DFT results

formula, space group, case, method, remark, surface formation energy [J m-2]
epsilon-Ag3Sn, Pmmn, "(100) surface, 7.2 Å film", DFT (PBE), doubtful: it includes the strain energy of another functional's geometry, 0.52